Calculated properties

Mg14SnSb (space group P-6m2) / r2SCAN / bulk elastic modulus: 43 GPa
Rh2CrGe (space group I4/mmm) / r2SCAN / bulk elastic modulus: 213 GPa
EuSi (space group Cmcm) / r2SCAN / bulk elastic modulus: 54 GPa
C13H12N2O (space group P-1) / r²SCAN+rVV10 / bulk elastic modulus: 14 GPa
PtAuF6 (space group P-1) / r2SCAN / bulk elastic modulus: 36 GPa
Bi16Te3 (space group R-3m) / r²SCAN+rVV10 / bulk elastic modulus: 36 GPa
Ca3Te2Se (space group P-3m1) / r²SCAN+rVV10 / bulk elastic modulus: 45 GPa
CoIr2Al4 (space group R-3m) / r2SCAN / bulk elastic modulus: 171 GPa
Y5AgGa4 (space group P4/mmm) / r2SCAN / bulk elastic modulus: 70 GPa
hexagonal Rb2GeF6 (space group P63mc) / r2SCAN / bulk elastic modulus: 25 GPa
BaAg2SiSe2S2 (space group C2) / r²SCAN+rVV10 / bulk elastic modulus: 45 GPa
Zr2Nb2Au (space group I4/mmm) / r2SCAN / bulk elastic modulus: 142 GPa
Y3Au2Si3 (space group Cmcm) / r2SCAN / bulk elastic modulus: 103 GPa
TiNiPd (space group C2/m) / r2SCAN / bulk elastic modulus: 182 GPa
Ti3MoIn2 (space group Cmmm) / r2SCAN / bulk elastic modulus: 128 GPa
K3EuV2O8 (space group P21/m) / r2SCAN / bulk elastic modulus: 47 GPa
Rb4HfO4 (space group P-1) / r2SCAN / bulk elastic modulus: 34 GPa
GeO (space group Pca21) / r²SCAN+rVV10 / bulk elastic modulus: 24 GPa
W2NiPt8 (space group C2/m) / r2SCAN / bulk elastic modulus: 265 GPa
monoclinic Sr2ScSbO6 / r2SCAN / bulk elastic modulus: 159 GPa
C15H7FO2 (space group P-1) / r²SCAN+rVV10 / bulk elastic modulus: 14 GPa
La2AgSi (space group Amm2) / r2SCAN / bulk elastic modulus: 57 GPa
tetragonal LaSeF / r2SCAN / bulk elastic modulus: 88 GPa
CaIrVO6 (space group C2/c) / r2SCAN / bulk elastic modulus: 115 GPa
La2MoMnSi2C (space group Cm) / r2SCAN / bulk elastic modulus: 72 GPa
Ag4In (space group I4/m) / r2SCAN / bulk elastic modulus: 94 GPa
Pd3PtCu4 (space group P4/mmm) / r2SCAN / bulk elastic modulus: 182 GPa
ScRuGa5 (space group P4/mmm) / r2SCAN / bulk elastic modulus: 104 GPa
KC4N3 (space group P-1) / r2SCAN / bulk elastic modulus: 11 GPa
Ba2SrGe2 (space group C2/c) / r2SCAN / bulk elastic modulus: 24 GPa
CaRhAl4Si2 (space group P4/mmm) / r2SCAN / bulk elastic modulus: 98 GPa
ZrIrAl5 (space group P4/mmm) / r2SCAN / bulk elastic modulus: 127 GPa